We ran DFT-PBEsol on Ta8MnMo (P-1) (at 5 GPa) (remark: without LO-TO splitting) and found that its highest-frequency Γ mode without LO–TO splitting is 241 cm⁻¹.